Computed values

rev-vdW-DF2 predicts that the band of the rock of CH3 bonded to Si (mixed with the antisymmetric Si-C stretch of CH3 bonded to Si; the 3rd highest in wavenumber of 3 such; 3 modes per cell) at the reacting site after the step SiMe3Cl → SiMe3* + Cl* on clean p(2×2)-reconstructed Si(100) surface with asymmetric dimers (computational cell 1.2 nm² in area) (remark: not checked against measurements; the product may have lower forms) has an IR band intensity per simulation cell (electric field along the surface normal) of 0.4 km/mol.

r2SCAN+rVV10 gives the band of the bend of CH bonded to two C and Hf (mixed with the Si-O stretch of OH bonded to Si; the 5th highest in wavenumber of 6 such; 2 modes per cell) at the reacting site after the step O-H* + HfCp(NMe2)3 → O-Hf(C5H5)(NMe2)2* + HNMe2 on α-cristobalite SiO2(101) surface with 4.9 single silanol groups per nm² (computational cell 1.6 nm² in area) (remark: not checked against measurements; the product may have lower forms) an IR band intensity per simulation cell (electric field along the surface normal) of 59 km/mol.

r2SCAN+rVV10 predicts that the band of the bend of NH bonded to two Si (2 modes per cell) at the reacting site before the step N-H* + SiH2I2 → N-SiH2I* + HI on β-phase Si3N4 (0001) surface with areal densities of 6.0 NH2/nm² and 6.0 NH/nm² (computational cell 1.5 nm² in area) (remark: not checked against measurements) has an IR band intensity per simulation cell (electric field along the surface normal) of 20 km/mol.

DFT-PBEsol predicts that the band of the symmetric C-H stretch of CH3 bonded to C (one mode per cell) at the reacting site before the step Et* + H* → C2H6 (earlier: C2H6 dissociates at a bond to H) on clean Ru(0001) (computational cell 1.0 nm² in area) (remark: not checked against measurements) has an IR band intensity per simulation cell (electric field along the surface normal) of 11 km/mol.

rev-vdW-DF2 predicts that the band of the O-H stretch of weakly hydrogen-bonded OH bonded to three Mg (3 modes per cell) at the reacting site after the step O-H* + SiMe3(NMe2) → O-SiMe3* + HNMe2 on hydroxylated MgO(111), with 13.1 bridging OH per nm² (computational cell 0.9 nm² in area) (remark: not checked against measurements; the product may have lower forms) has an IR band intensity per simulation cell (electric field along the surface normal) of 74 km/mol.

DFT-PBEsol gives the band of the O-H stretch of hydrogen-bonded OH bonded to Ga (2 modes per cell) on hydroxylated β-Ga2O3(010) (5.8 terminal OH/nm², 5.8 bridging OH/nm²) (computational cell 1.4 nm² in area) (remark: not checked against measurements; rough, from few k-points) an IR intensity per cell summed over both in-plane directions of 2000 km/mol.

r2SCAN+rVV10 predicts that the band of the Si-Si stretch of Si bonded to three C and Si (mixed with the motion of the slab's own bonds; one mode per cell) at the reacting site after the step Si-H* + SiMe3(NMe2) → Si-SiMe3* + HNMe2 on (2×1)-reconstructed Si0.5Ge0.5(100) surface with each dimer atom capped by a single H (computational cell 1.2 nm² in area) (remark: not checked against measurements; this method's intensities are noisy on Si and Ge, and weak ones by twofold or more; one random arrangement of the alloy; the product may have lower forms) has an IR band intensity per simulation cell (electric field along the surface normal) of 0.1 km/mol.

r2SCAN+rVV10 predicts that the band of the bend of GeH bonded to three Ge (4 modes per cell) at the reacting site after the step SiH2Cl2(g) → SiHCl2* + H* (at two bonded surface atoms (bare Ge and bare Ge)) on otherwise hydrogen-terminated Ge(110) surface (computational cell 1.4 nm² in area) (remark: not checked against measurements; this method's intensities are noisy on Si and Ge, and weak ones by twofold or more; the product may have lower forms) has an IR band intensity per simulation cell (electric field along the surface normal) of 2.8 km/mol.

DFT-PBEsol predicts that the band of the Si-H stretch of SiH bonded to three C (2 modes per cell) at the reacting site before the step H* + H* → H2(g) (at two neighbouring atoms of a step's edge (Si-H and Si-H); with very narrow terraces) on 4H-SiC(000-1) with bilayer steps and hydrogen termination (computational cell 2.6 nm² in area) (remark: not checked against measurements; rough, from few k-points) has an IR intensity per cell summed over both in-plane directions of 500 km/mol.